| Compound | Space group | System | Method | Result |
|---|---|---|---|---|
| PdNiSi2 | #59 | (010) surface, 8.2 Å film | r2SCAN meta-GGA | work function Φ 4.93 eV |
| ordered Ga0.2Al0.8Sb | #8 | neutral interstitial antimony, 30-atom cell | DFT (PBE) | greatest distance moved by any host atom 2.273 Å |